First-principles data

At the r2SCAN+rVV10 level, LaScO3 (010) (orthorhombic perovskite type) covered by Ni (001) (remark: this method failed a lab check: a work of adhesion's change between two substrates) shows a work of separation of 1.33 J m-2, an effective work of adhesion min(W_sep, 2γ_metal) of 1.33 J m-2 and a Young–Dupré contact angle of 123 deg.